When the etch step (*Ge)(*GeH)2GeCl + H2O(g) → (*Ge)(*GeH)GeCl(OH) + *GeH2 (H2O breaking the Ge-Ge chain bond) on Ge(110) with a monolayer of H (one on each outermost Ge atom) (lateral cell size: 1.36 nm²) is calculated with transition-state theory on RPBE//r²SCAN+rVV10 (remark: r2SCAN+rVV10 missed its lab check on barriers), the log₁₀[r(1 Torr, 25 °C)/s⁻¹] for reaction from the gas phase (r per free site) is -42.8, the log₁₀[r(1 Torr, 250 °C)/s⁻¹] for reaction from the gas phase (r per free site) is -23.4 and the log₁₀[r(1 Torr, 600 °C)/s⁻¹] for reaction from the gas phase (r per free site) is -12.9.
We ran transition-state theory on rev-vdW-DF2//r²SCAN+rVV10 on the etch step (*Si)(*SiH)2Si(OCH3) + HF(g) → (*Si)(*SiH)SiF(OCH3) + *SiH2 (HF breaking the Si-Si chain bond) on Si(110) with a monolayer of H (one on each outermost Si atom) (lateral cell size: 1.25 nm²) (remark: r2SCAN+rVV10 missed its lab check on barriers) and found that its log₁₀[r(1 Torr, 25 °C)/s⁻¹] for reaction from the gas phase (r per free site) is -19.1, its log₁₀[r(1 Torr, 250 °C)/s⁻¹] for reaction from the gas phase (r per free site) is -9.8, its log₁₀[r(1 Torr, 600 °C)/s⁻¹] for reaction from the gas phase (r per free site) is -4.6, its log base 10 of the per-second reaction rate constant of the adsorbed species at 25 °C is -14.0, its log base 10 of the per-second reaction rate constant of the adsorbed species at 250 °C is -2.6 and its log base 10 of the per-second reaction rate constant of the adsorbed species at 600 °C is 3.5.
When the etch step *NH + HF(g) → F (on 1 Zr) + *NH-H (HF splitting its H-F bond; once the site has reacted with 1 HF) on pristine ZrN(100) surface (in-plane supercell area: 1.36 nm2) is calculated with transition-state theory on rev-vdW-DF2//r²SCAN+rVV10 (remark: not checked against measurements; a barrierless path may exist), the log10 of the rate of passing over the activation barrier in s⁻¹ per available site, gas reactant at 1 Torr, 600 °C is 4.4, the log10 of the kinetic constant in s⁻¹ for the adsorbed molecule passing over the barrier at 25 °C is -2.8, the log10 of the kinetic constant in s⁻¹ for the adsorbed molecule passing over the barrier at 250 °C is 4.2 and the log10 of the kinetic constant in s⁻¹ for the adsorbed molecule passing over the barrier at 600 °C is 8.0.
We ran transition-state theory on r²SCAN+rVV10 on the reaction O-W(NtBu)2(NMe2)* + H2 → O-WH(NtBu)2* + HNMe2 (co-reactant's ligand exchange; following O-H* + W(NtBu)2(NMe2)2 → O-W(NtBu)2(NMe2)* + HNMe2; the grafted W is bonded to one O of the surface) on α-cristobalite SiO$_2$(101) with a single-silanol density of 4.9 nm⁻² (computational cell spanning 1.63 nm^2) (remark: this method missed its lab check on barriers) and found that its log10 of the pseudo-first-order rate constant (s⁻¹) for reaction of a free site with the gas at 1 Torr and 100 °C is -14.2, its log10 of the pseudo-first-order rate constant (s⁻¹) for reaction of a free site with the gas at 1 Torr and 200 °C is -10.4, its log10 of the pseudo-first-order rate constant (s⁻¹) for reaction of a free site with the gas at 1 Torr and 300 °C is -8.0 and its log10 of the pseudo-first-order rate constant (s⁻¹) for reaction of a free site with the gas at 1 Torr and 400 °C is -6.3.
When the etch step (*N)SiF3 + PF3(g) → *N(PF2) + SiF4(g) (PF3 breaking the last Si-N back bond; once the site has reacted with 2 HF) on β-Si3N4(0001) with 6.0 NH2 and 6.0 NH per nm² (1.50 nm² cell) is calculated with transition-state theory on HSE06-D3(BJ)//r²SCAN+rVV10 (remark: r2SCAN+rVV10 missed its lab check on barriers), the log₁₀[r(1 Torr, 25 °C)/s⁻¹] for reaction from the gas phase (r per free site) is -28.5, the log₁₀[r(1 Torr, 250 °C)/s⁻¹] for reaction from the gas phase (r per free site) is -16.1, the log₁₀[r(1 Torr, 600 °C)/s⁻¹] for reaction from the gas phase (r per free site) is -9.2, the log base 10 of the per-second reaction rate constant of the adsorbed species at 25 °C is -22.6, the log base 10 of the per-second reaction rate constant of the adsorbed species at 250 °C is -8.2 and the log base 10 of the per-second reaction rate constant of the adsorbed species at 600 °C is -0.5.
When the etch step H2O2(g) → H2O (near the surface, with no covalent bond to it) + O (on the site's own Ge and its neighbour Si), with the surface's Ge-Si (the named bond) parted (the first reaction of H2O2 near the Ge-Si dimer bond of (*Si)2(*SiH)GeH) on 2×1-reconstructed Si$_{0.5}$Ge$_{0.5}$(100) surface, one H per dimer atom (near the site: one Si atom starts bonded to H at 1.49, Ge at 2.38, Ge at 2.39, Ge at 2.44 Å, 1.22 nm² cell) is calculated with transition-state theory on HSE06-D3(BJ)//r²SCAN+rVV10 with a ωB97M-V cluster correction (remark: r2SCAN+rVV10 missed its lab check on barriers; another bond may react more easily; one random arrangement of the alloy), the log10 of the rate of passing over the activation barrier in s⁻¹ per available site, gas reactant at 1 Torr, 25 °C is -16.1, the log10 of the rate of passing over the activation barrier in s⁻¹ per available site, gas reactant at 1 Torr, 250 °C is -8.1, the log10 of the rate of passing over the activation barrier in s⁻¹ per available site, gas reactant at 1 Torr, 600 °C is -3.7, the log10 of the kinetic constant in s⁻¹ for the adsorbed molecule passing over the barrier at 25 °C is -9.7 and the log10 of the kinetic constant in s⁻¹ for the adsorbed molecule passing over the barrier at 250 °C is -0.4.
When the reaction O-Ti(OiPr)3* + H2O → O-Ti(OH)(OiPr)2* + iPrOH (co-reactant's ligand exchange; following O-H* + Ti(OiPr)4 → O-Ti(OiPr)3* + iPrOH; the grafted Ti is bonded to two O of the surface) on hydroxylated m-HfO$_2$($\bar{1}$11), OH_t = 2.3 nm⁻² and OH_br = 2.3 nm⁻² (t = terminal, br = bridging) (1.31 nm² simulation cell) is calculated with transition-state theory on HSE06-D3(BJ)//r²SCAN+rVV10 (remark: r2SCAN+rVV10 missed its lab check on barriers; the barrier may be largely the molecule's release from another site), the log10 of the gas-surface reaction rate in s⁻¹ per free site at a reactant gas pressure of 1 Torr and 300 °C is -2.0, the log10 of the gas-surface reaction rate in s⁻¹ per free site at a reactant gas pressure of 1 Torr and 400 °C is -1.4, the log10[k(100 °C)/s⁻¹], starting from the adsorbed state is -8.1, the log10[k(200 °C)/s⁻¹], starting from the adsorbed state is -3.7, the log10[k(300 °C)/s⁻¹], starting from the adsorbed state is -0.9 and the log10[k(400 °C)/s⁻¹], starting from the adsorbed state is 1.2.
We ran transition-state theory on HSE06-D3(BJ)//r²SCAN+rVV10 on the reaction N-AlMe2* + NH2 → N-AlMe(NH2)* + Me (ligand's substitution by a radical; following N-H* + AlMe3 → N-AlMe2* + CH4; the grafted Al is bonded to one N and one NH2 of the surface) on AlN(10$\bar{1}$0) surface with every top-layer Al capped by one NH$_2$ and every top-layer N capped by one H (0.93 nm² simulation cell) (remark: not checked against measurements) and found that its log10 of the gas-surface reaction rate in s⁻¹ per free site at a reactant gas pressure of 1 Torr and 100 °C is -8.4, its log10 of the gas-surface reaction rate in s⁻¹ per free site at a reactant gas pressure of 1 Torr and 200 °C is -6.0, its log10 of the gas-surface reaction rate in s⁻¹ per free site at a reactant gas pressure of 1 Torr and 300 °C is -4.5, its log10 of the gas-surface reaction rate in s⁻¹ per free site at a reactant gas pressure of 1 Torr and 400 °C is -3.4, its log10[k(100 °C)/s⁻¹], starting from the adsorbed state is -2.3 and its log10[k(200 °C)/s⁻¹], starting from the adsorbed state is 0.7.
We ran transition-state theory on rev-vdW-DF2//r²SCAN+rVV10 on the reaction NH3(g) + H* → NH2* + H2(g) (exchange with a surface group; the two bonds swap partners) at a surface Si atom on H:3C-SiC(001) (2×1 reconstruction) (1.52 nm² simulation cell) (remark: not checked against measurements) and found that its log10 of the gas-surface reaction rate in s⁻¹ per free site at a reactant gas pressure of 1 Torr and 1100 °C is -3.0, its log10 of the gas-surface reaction rate in s⁻¹ per free site at a reactant gas pressure of 1 Torr and 1350 °C is -2.1 and its log10 of the gas-surface reaction rate in s⁻¹ per free site at a reactant gas pressure of 1 Torr and 1600 °C is -1.5.
When the ligand transfer F* + SiCl4 → Cl* + SiFCl3, which hands Cl to a top Ga atom (originally bonded to 5 F) on non-crystalline GaF$_3$ (in-plane supercell area: 1.39 nm2) is calculated with transition-state theory on r²SCAN+rVV10 (remark: this method missed its lab check on barriers; one site of one small amorphous model), the log10 of the rate of passing over the activation barrier in s⁻¹ per available site, gas reactant at 1 Torr, 150 °C is 1.4, the log10 of the rate of passing over the activation barrier in s⁻¹ per available site, gas reactant at 1 Torr, 250 °C is 1.3, the log10 of the rate of passing over the activation barrier in s⁻¹ per available site, gas reactant at 1 Torr, 350 °C is 1.2, the log10 of the kinetic constant in s⁻¹ for the adsorbed molecule passing over the barrier at 150 °C is 6.8, the log10 of the kinetic constant in s⁻¹ for the adsorbed molecule passing over the barrier at 250 °C is 7.7 and the log10 of the kinetic constant in s⁻¹ for the adsorbed molecule passing over the barrier at 350 °C is 8.3.
We ran transition-state theory on HSE06-D3(BJ)//r²SCAN+rVV10 on the reaction NH3(g) + C2H5* → NH2* + C2H6(g) (exchange with a surface group; the molecule's H atom bonds to the surface group's C atom, and the rest of the molecule stays on the surface) at a surface Ga atom on otherwise H-covered GaN(0001) (H on three top atoms in four, a neighbouring Ga bears H, 1.05 nm² cell) (remark: not checked against measurements; the barrier may be largely the molecule's release from another site) and found that its log10 of the gas-surface reaction rate in s⁻¹ per free site at a reactant gas pressure of 1 Torr and 700 °C is 3.8, its log10 of the gas-surface reaction rate in s⁻¹ per free site at a reactant gas pressure of 1 Torr and 900 °C is 3.6, its log10 of the gas-surface reaction rate in s⁻¹ per free site at a reactant gas pressure of 1 Torr and 1100 °C is 3.5, its log10[k(700 °C)/s⁻¹], starting from the adsorbed state is 4.9, its log10[k(900 °C)/s⁻¹], starting from the adsorbed state is 6.2 and its log10[k(1100 °C)/s⁻¹], starting from the adsorbed state is 7.2.
We ran transition-state theory on RPBE//r²SCAN+rVV10 on the reaction TiCl4 → TiCl3* + Cl* (dissociative adsorption) on Ag(111) surface, no adsorbates or surface termination groups (1.15 nm² simulation cell) (remark: r2SCAN+rVV10 missed its lab check on barriers; a structure isn't fully relaxed) and found that its log10 of the gas-surface reaction rate in s⁻¹ per free site at a reactant gas pressure of 1 Torr and 100 °C is -17.0, its log10 of the gas-surface reaction rate in s⁻¹ per free site at a reactant gas pressure of 1 Torr and 200 °C is -13.0, its log10 of the gas-surface reaction rate in s⁻¹ per free site at a reactant gas pressure of 1 Torr and 300 °C is -10.4 and its log10 of the gas-surface reaction rate in s⁻¹ per free site at a reactant gas pressure of 1 Torr and 400 °C is -8.6.
When the etch step NF3(g) → 2 F (each on 3 Ni) + NF (on 3 Ni) (NF3 breaking its N-F bond) on Ni(111) at zero adsorbate coverage (in-plane supercell area: 0.83 nm2) is calculated with transition-state theory on r²SCAN+rVV10 (remark: not checked against measurements), the log10 of the rate of passing over the activation barrier in s⁻¹ per available site, gas reactant at 1 Torr, 600 °C is 4.2.